Simulation summary

Sn3S2Se3Te, free-standing 2D crystal
functional: GGA-PBE
VBM depth below vacuum: 5.37 eV